Computed values

* AgTi2H2 (I4/mmm, No. 139): r²SCAN (remark: without LO-TO splitting) ω_max(Γ) 1360 cm-1